caesium hydroxide (Pnma), lithium in an interstitial position, in the growth that favours it most | r2SCAN with HSE06 band edges | defect formation enthalpy with the Fermi energy at midgap: 0.38 eV